First-principles data

| compound | system | functional | remark | result |
|---|---|---|---|---|
| N dangling bond bonded to two Si, close to the interface of Si₃N₄ on polar Al₀.₂₅Ga₀.₇₅N faces | 5.5 Å into the amorphous Si3N4 from interface 1, the metal face, (0001), of Al0.25Ga0.75N against Si3N4, total charge 0, reaction: N• + H2 → N-H + H | HISS | one path at one site in one model; an end point may not be fully relaxed; not checked against measurements | ΔEIS vs. DB⁰ + H₂(g) 1.08 eV; reaction energy at infinite separation of reactants and products -0.37 eV |
| model 2 of the SiO₂/Si(001) interface | Si dangling bond (backed by three Si, a model of the Pb1 centre) near the interface, 1.1 Å into the Si from interface 2, total charge 0, reaction: Si• + H2 → Si-H + H | HSE06 | one path at one site in one model; the released atom ends up bonded, not free; this method missed its lab check | ΔEIS vs. DB⁰ + H₂(g) 0.23 eV; apparent reaction barrier measured from the isolated neutral dangling bond and gaseous H₂ 1.25 eV; relative energy of the final state (zero: separated neutral dangling bond and H₂ gas molecule) 0.60 eV; reaction energy at infinite separation of reactants and products 1.23 eV |
| a Si dangling bond (backed by two Si and one O) near the interface of HfO2/nitrided SiO2 on Si(001) | 0.4 Å into the Si from interface 4, the lower (001) face of Si against SiO2, total charge 0, reaction: Si• + H2 → Si-H + H | r2SCAN+rVV10 | one path at one site in one model; the released atom ends up bonded, not free; the same calculation in HSE06 missed its lab check | ΔEIS vs. DB⁰ + H₂(g) -0.12 eV; reaction energy at infinite separation of reactants and products 0.99 eV |
| silicon dangling bond with one germanium and two silicon neighbors close to the interface of nitrided SiO₂ on Si₀.₇₅Ge₀.₂₅(110) coherently strained to silicon | 0.6 Å into the Si0.75Ge0.25 from interface 1, total charge 0, reaction: Si• + H2 → Si-H + H | r2SCAN+rVV10 | one path at one site in one model; the released atom ends up bonded, not free; the same calculation in HSE06 missed its lab check | ΔEIS vs. DB⁰ + H₂(g) 0.16 eV; apparent reaction barrier measured from the isolated neutral dangling bond and gaseous H₂ 1.12 eV; relative energy of the final state (zero: separated neutral dangling bond and H₂ gas molecule) 0.45 eV; reaction energy at infinite separation of reactants and products 1.21 eV |